compound, symmetry, case, theory, E_strain [meV per atom], mean in-plane normal stress in the tension-positive convention [GPa]
SZn, "P63mc, hexagonal", "(0001) biaxial strain, ε = +1%", Stillinger-Weber (force field), 1.153, 0.921